DFT results

Formula; Space group; Method; Result
MgSO3; P21/c; HSE06; "theoretical direct gap E_g^dir 6.45 eV; theoretical E_gap with SO coupling 6.45 eV"
Ba2PdPt4Sb3; P-4m2, tetragonal; r2SCAN; "average Bader charge of Ba 1.32 e; average Bader charge of Pd -0.20 e; average Bader charge of Pt -0.88 e; average Bader charge of Sb 0.36 e"
RbZnScCl6; P-31c, trigonal; r2SCAN; E_g (r2SCAN, no SOC) 4.21 eV
C15H10BrNO2; Cc, monoclinic; r²SCAN+rVV10; cell volume per atom 10.7 Å³/atom